Calculated properties

We ran SevenNet-0 (machine-learned potential) on AlGaIn₂Se₆ in P-6m2 (remark: without LO-TO splitting) and found that its highest-frequency Γ mode without LO–TO splitting is 323 1/cm.

We ran DFT (PBEsol) on perovskite ScLaO₃ (remark: without LO-TO splitting) and found that its highest-frequency Γ mode without LO–TO splitting is 660 1/cm.